Simulation summary

| compound | case | theory | equilibrium length of the product's new Ge-Cl bond [Å] | equilibrium length of the product's new Ge-H bond [Å] |
|---|---|---|---|---|
| Ge(100)-(2×1):H with one H per dimer atom | etch step (*Ge)2(*GeH)Ge(OCH3) + HCl(g) → (*Ge)2GeCl(OCH3) + *GeH2 (HCl breaking the Ge-Ge dimer bond), simulation box with 1.28 nm² in-plane area | r²SCAN+rVV10 | 2.20 | 1.52 |